1. BaH2TeO2F4 (space group Pmn21, #31), (100) surface plane, t_film = 16.4 Å: HSE06 geometric slab thickness excluding atomic radii 16.13 Å, min. internuclear distance 0.961 Å
2. NbTlOF4 (space group C2, #5): HLE16 (remark: doubtful) reciprocal of the direction-averaged inverse hole effective mass 2.082 mₑ
3. stannite copper cadmium germanium selenide (space group I-42m, #121), Rh_Ge center, 1 out of 4: HSE06 calculated largest gap near EF 0.645 eV, calculated energy gap between occupied and unoccupied states 0.000 eV; vs experiment: undoped Cu2CdGeSe4 (stannite, I-42m): band gap = 1.29 eV (300 K, indirect)
4. In4MgCa3 (space group P4/mmm, #123), (110) surface plane, t_film = 13.1 Å: PBEsol (remark: doubtful: the cell's symmetry or starting geometry may have kept it from a lower structure) work function 3.39 eV